Zr6Ga2Al intermetallic, (10-10)-cut slab, about 13 Å thick (on the ordered crystal's own axes) by PBEsol -> WF 3.78 eV
Ta2WMo2 intermetallic [Fmm2], (010) surface plane, 9.1 Å film by LDA -> WF 4.91 eV
rubidium superoxide (010) [C2/c], 9.0 Å film by PBEsol -> WF 3.65 eV
scandium nickel silicide (Sc2Ni6Si) [P-3m1], (0001) surface plane, 21.2 Å film by LDA -> WF 4.85 eV
Rh8Sn intermetallic [I4/mmm], (001) surface plane, 7.7 Å film by PBEsol -> WF 5.11 eV
Ni5GeAs2, (001)-cut slab, about 11 Å thick (on the ordered crystal's own axes), with Sb for the outermost As by HSE06 -> WF 4.84 eV
Fe7Ni2, (0001) film, about 7 Å thick ({111} on the underlying cubic axes) by optPBE-vdW -> WF 4.22 eV
Ca2ScPd3 intermetallic, (101)-cut slab, about 10 Å thick (on the ordered crystal's own axes), with La for the outermost Ca by r2SCAN -> WF 2.95 eV
titanium cobalt nickel silicide (Ti2CoNi2Si4) [P3m1], (11-20) surface plane, 5.8 Å film by PBEsol -> WF 4.42 eV
Sc2AsSb (110) [P4/mmm], 16.9 Å film by PBEsol -> WF 4.45 eV
Sc3As2S [Immm], (010) surface, 10.7 Å film by PBEsol -> WF 3.63 eV
titanium cobalt nickel silicide (TiCo2NiSi2) [Pmn2_1], (100) surface plane, 5.4 Å film by PBEsol -> WF 4.63 eV